Simulation summary

reaction Al(C2H5)(acac)* → Al(C2H5)* + acac* on Al/Cu-terminated θ-CuAl2(101), acac: acetylacetonate by rev-vdW-DF2 → d_TS(Al-O), breaking bond 2.67 Å, abs(ν_imag) at the TS, rigid slab 82 cm^-1, transition-state net Bader charge of the adsorbate -0.52 e, ZPE difference between transition state and initial state -0.04 eV
reaction Al(dmap)I* → AlI* + dmap* on Al/Cu-terminated η2-CuAl(001) (axes b < c < a), dmap: 1-dimethylamino-2-propoxide by rev-vdW-DF2 (remark: DFT didn't follow the whole path) → d_TS(Al-O), breaking bond 3.11 Å, abs(ν_imag) at the TS, rigid slab 37 cm^-1, transition-state net Bader charge of the adsorbate -1.27 e, ZPE difference between transition state and initial state -0.03 eV
the reaction Al(acac)(CH3)* → Al(CH3)* + acac* on Al-terminated NiAl(100), acac: acetylacetonate by rev-vdW-DF2 → d_TS(Al-O), breaking bond 3.38 Å, abs(ν_imag) at the TS, rigid slab 31 cm^-1, ZPE difference between transition state and initial state 0.00 eV